Calculated properties

We ran r²SCAN on r²SCAN+rVV10 geometries on a surface Hf atom (bonded to 6 O, and to O of the adsorbate; 2.0 Å below the adsorbate-free surface's top heavy atom) beside intact adsorbed hexafluoroacetylacetone (enol) on hydroxylated (-111) surface of monoclinic HfO2 with 2.3 terminal and 2.3 bridging OH groups per nm² (θ = 0.76 nm⁻²) (remark: at best metastable, as a reacted form is lower; a bond of the surface opens) and found that its initial-state Bader charge of Hf (no core hole) is 2.65 e and its Q_Bader of Hf (final state, incl. core-hole charge) is 2.79 e.